[mBJ] BaSnF₆ [R3̄], +0.75% biaxial strain in the (0001) plane: mean electron mass = 0.96 electron masses
[r²SCAN] Si₃Ge₃N₈ [Pm]: mean electron mass = 0.37 electron masses
[PBE] Na₂H₂SbCl [Pm], at 4 GPa: mean electron mass = 0.13 electron masses
[mBJ] Zn₂GeSiN₄ [Pc]: mean electron mass = 0.30 electron masses
[PBE+D3(BJ)] In3GaSe4 [P3m1], -1% biaxial strain in the (10-10) plane (remark: doubtful: the gap is so narrow that the bands may be inverted): mean electron mass = 0.06 electron masses
[WC] YAlO₃ [R3̄c]: mean electron mass = 1.06 electron masses
[WC] BaCaZr₂O₆ [Cmmm]: mean electron mass = 0.52 electron masses
[GLLB-SC] Sn₃GeS₄Se₄ [P3̄m1]: mean electron mass = 0.63 electron masses
[r²SCAN] HgBe₃S₂Se₂ [Pmm2], +1% biaxial strain in the (010) plane: mean electron mass = 0.29 electron masses
[PBEsol] 4H-SiC: mean electron mass = 0.35 electron masses [lab value: electron mass 0.4 m_e (4H, per valley with 3 valleys, used for Richardson constant on (0001))]
[PW91] β-Ge₃N₄ [P6₃/m], +1% biaxial strain in the (0001) plane: mean electron mass = 0.24 electron masses
[revTPSS] SnSi₇C₈ [R3m]: mean electron mass = 0.45 electron masses
[PBE+D3(BJ)] HfPtS2Se2 [P3m1], +2% uniaxial strain along [1-100], other dimensions held (remark: doubtful): mean electron mass = 0.51 electron masses
[r²SCAN] GeMgO₂ [P2₁/m]: mean electron mass = 0.82 electron masses
[r2SCAN+rVV10] HfPtS₄ [C2/m]: mean electron mass = 0.40 electron masses
[mBJ] LuScTa2O8 [P2]: mean electron mass = 2.04 electron masses
[PBE+D3(BJ)] Al₂SeS [P6₃mc]: mean electron mass = 0.49 electron masses
[r²SCAN] SnSi₂O₆ [C2]: mean electron mass = 0.58 electron masses
[PBEsol] CsAgO [I4/mmm]: mean electron mass = 0.39 electron masses
[LDA] Hg₂BrI [I4mm], +2% biaxial strain in the (110) plane: mean electron mass = 0.25 electron masses
[PBEsol] GeSi2 [P3m1]: mean electron mass = 0.27 electron masses
[rSCAN] B₂NP [P6̄m2], at 4.5 GPa: mean electron mass = 0.11 electron masses
[WC] HfZrO4 [P21/m], -1.5% biaxial strain in the (010) plane (remark: doubtful: the differences between the cells may be largely numerical noise or rounding): mean electron mass = 0.81 electron masses
[PBE] Ga₂AlPAs₂ [Cm], +2% biaxial strain in the (001) plane: mean electron mass = 0.08 electron masses